Calculated properties

compound & symmetry & functional & DOS within ~0.4 eV of E$_{F}$ [states/eV per atom] \\
\hline
TiTaSi4 & C2 & r²SCAN+SOC & 0.389 \\